Simulation summary

monoclinic LiZnCl3 in C2/m, no. 12, neutral Xe interstitial defect (Xe_i), 30-atom cell, from the pure elements / r2SCAN+D4 (remark: doubtful: it includes the strain energy of another functional's geometry) / E_form 2.11 eV
tetragonal ordered In0.25Al0.75Sb in I-42m, no. 121, neutral In on the Al site (In_Al) (site 2 of 2), 32-atom cell, from the pure elements / BEEF-vdW (remark: doubtful: it includes the strain energy of another functional's geometry) / E_form 0.38 eV